Computed values

We ran DFT-r2SCAN on BaF6Te in Fdd2, No. 43 (uniaxially strained by -1% along [010]) and found that its strain energy Es is 0.606 meV atom⁻¹ and its applied uniaxial stress (σ > 0 for tension) is -0.818 GPa.
When N2NbZr in P-6m2, No. 187 is calculated with DFT-PBEsol, the mean atomic volume is 11 Å³/atom.